Simulation summary

orthorhombic Ca2Si in Pnma, #62, -3% uniaxial strain along [010], other dimensions held / PBEsol / energy relative to the unstrained cell 6.291 meV/atom / uniaxial stress, positive in tension -2.487 GPa
Ga6N5P in Cm, +3% biaxial strain in the (001) plane / GFN1-xTB (tight binding) / energy relative to the unstrained cell 12.03 meV/atom / mean in-plane stress, positive in tension 4.251 GPa
Mo2SeS3, free-standing 2D crystal, +2.4% uniaxial strain along a shortest lattice vector / PBEsol / energy relative to the unstrained cell 6.006 meV/atom / uniaxial stress, positive in tension 2.785 N/m
BN in P-6m2, +4.5% biaxial strain in the (0001) plane / rev-vdW-DF2 / energy relative to the unstrained cell 108.1 meV/atom / mean in-plane stress, positive in tension 39.57 GPa
YScAuGa in P-43m, #215, -1.6% biaxial strain in the (001) plane / PBEsol / energy relative to the unstrained cell 2.333 meV/atom / mean in-plane stress, positive in tension -1.093 GPa
Pt2Pd4GeSi2 in Amm2, #38, +0.8% uniaxial strain along [001] / SevenNet-l3i5 (machine-learned potential) / energy relative to the unstrained cell 0.210 meV/atom / uniaxial stress, positive in tension 0.558 GPa
NaLaZr2O6 in Imm2, #44, +2% uniaxial strain along [010], other dimensions held / PET-MAD-S 1.6 (machine-learned potential) / energy relative to the unstrained cell 4.404 meV/atom / uniaxial stress, positive in tension 5.083 GPa
HfGeZr2O8 in P1, #1, -1.5% uniaxial strain along [100] / PBE / energy relative to the unstrained cell 1.790 meV/atom / uniaxial stress, positive in tension -3.172 GPa
KTaO3 in Pm-3m, -1% biaxial strain in the (001) plane / PBE / energy relative to the unstrained cell 4.170 meV/atom / mean in-plane stress, positive in tension -4.927 GPa
LaSb2As3 in P-6m2, #187, +0.75% biaxial strain in the (10-10) plane / LDA / energy relative to the unstrained cell 0.831 meV/atom / mean in-plane stress, positive in tension 0.773 GPa
Sc2InGaS6 in Cm, #8, +1% biaxial strain in the (001) plane / PET-OMat-S (machine-learned potential) / energy relative to the unstrained cell 0.988 meV/atom / mean in-plane stress, positive in tension 0.701 GPa
WMoSTe3 in P3m1, +1.2% biaxial strain in the (0001) plane / rev-vdW-DF2 / energy relative to the unstrained cell 3.387 meV/atom / mean in-plane stress, positive in tension 2.008 GPa